Simulation summary

Formula & Symmetry & Case & Theory & Mean distance to the nearest neighbour [Å] & Shortest distance from S to its first shell of neighbours [Å] & Longest distance from S to its first shell of neighbours [Å] \\
\hline
CdZn$_{2}$S$_{2}$Se & P3m1 & biaxially strained by +2.4% in the (0001) plane, cell otherwise fixed & GGA-PBEsol & 2.420 & 2.342 & 2.532 \\